DFT results

| Formula | Symmetry | System | observed | Functional | Remark | Result |
|---|---|---|---|---|---|---|
| CdPbSSe | R3m, #160 | +2% equibiaxial strain in (10-10), other strain components zero | - | GGA-PBEsol | - | nearest-neighbor distance averaged over all atoms 2.826 Å; minimum distance from S to its nearest neighbors 2.729 Å; longest S–X distance (X = first-shell neighbor) 3.016 Å |
| TiNbN2 | Imma | - | - | GGA-PBE | - | mass per unit volume 6.858 g/cc; nearest-neighbor distance averaged over all atoms 2.148 Å; a 6.122 Å; lattice constant b 8.683 Å; lattice parameter c 6.150 Å |
| TaWRu3Co3 | P4mm | +1.5% biaxial strain in the (001) plane | - | r²SCAN | - | out-of-plane strain normal to (001) -1.648 % |
| titanium carbide Ti8C5 | R-3m, #166 | -1% (11-20) biaxial strain | - | PET-OMat-S (machine-learned potential) | - | cell volume per atom 12.3 Å³ per atom |
| ferroelectric orthorhombic HfO2 | - | under uniaxial strain of +2% in the [100] direction | unstrained HfO2 (amorphous): band gap = 5.7 eV (electron energy loss spectroscopy) | WC | - | calculated energy band gap 4.26 eV |
| cubic perovskite CaRuO3 | - | lattice parameters set to SrRuO3 values | - | r²SCAN | - | DOS near EF (about ±0.2 eV) 0.225 states/eV per atom; spin polarization near the Fermi level -65.46 %; highest spin magnetic moment among all atomic sites 1.532 Bohr magnetons |
| Sr2ZrFeO6 | Fm-3m | - | - | GGA-PBE | - | E_form -2.61 eV/atom |
| Pb2SnSe2Te | Immm, #71 | - | - | MACE-MPA-0 (machine-learned potential) | - | B0 41 GPa |
| ordered Ga0.5Al0.5N | P3m1, #156 | ordered P3m1 structure with 25% unlike-atom pairs | - | GGA-PBEsol | - | a 3.147 Å; lattice parameter c 10.18 Å; mass per unit volume 4.744 g/cc; nearest-neighbor distance averaged over all atoms 1.911 Å |
| ordered Na0.5Li2.5As | P3m1, #156 | - | - | AM05 | doubtful: it includes the strain energy of another functional's geometry | E_form -0.60 eV/atom |
| Mg2Pb | Fm-3m | +2% uniaxial strain along [110] | - | PET-OMat-S (machine-learned potential) | without LO-TO splitting | highest Γ-point phonon frequency 194 cm^-1 |
| ordered W0.5Mo0.5N | P3m1, #156 | -3% (0001) biaxial strain | - | GGA-PBE | - | cell volume per atom 9.8 Å³ per atom |